- O₆RbSn₂Y (I-42m): PBEsol electron effective mass 0.31 m_e
- GeSi2N4 (Pm), -1% uniaxial strain along [001]: GFN1-xTB (tight binding) electron effective mass 0.86 m_e